Q: What does r²SCAN with HSE06's shift give for a-Hf-Sc-Al-La-O (cation ratio Hf:Sc:Al:La = 48:23:19:10) (remark: a learned potential made the glass)?
A: The calculated Tauc gap is 5.50 eV and the refractive index at 633 nm is 2.001.